Computed values

| crystal | space group | system | theory | remark | log10 of the defect's own diffusion coefficient in cm²/s at 300 °C (along a) |
|---|---|---|---|---|---|
| Al3Ni | Pnma | Al vacancy | PBEsol + transition-state theory with r2SCAN vibrations | the same calculation in r2SCAN missed its lab check on diffusion in compounds | -7.1 |